bimolecular gas-phase abstraction step O + Ga(C2H5)3 → Ga(C2H4)(C2H5)2 + OH; r2SCAN-D4//ωB97X-D3(BJ); ΔrH(298 K): -80.9 kJ/mol
gas-phase silylation W((CH3)3CN)2(N(CH3)2)2 + SiH4 → W((CH3)3CN)2(N(CH3)2)(SiH3) + HN(CH3)2; PBE0-D3(BJ)//ωB97X-D3(BJ) (remark: not checked against measurements); ΔrH(298 K): 35.2 kJ/mol